{"compound": "Mn4ZnGaC2", "space_group": "P-6m2", "method": "SCAN", "net magnetic moment [μB/atom]": 1.23}